Simulation summary

[r²SCAN] initially bare amorphous HfO2, then modified (O replaced by 2 F: 0.8 per nm²), recoil ejection of Hf from the surface, kick along the outward normal to the Hf atom, which has 5 Hf-O and 1 Hf-F bonds to the surface and lies 1.08 Å below the highest atom, 1.19 nm² cell at 0 K (remark: a learned potential made the glass): mean hafnium-oxygen bond length to the surface before the kick = 2.11 Å, Hf–F bond length to the surface before the recoil = 2.14 Å, Bader charge on the kicked Hf atom before the kick = 2.60 e, average Bader charge on the bonded F neighbours prior to recoil = -0.76 e, average Bader charge on the bonded O neighbours prior to recoil = -1.27 e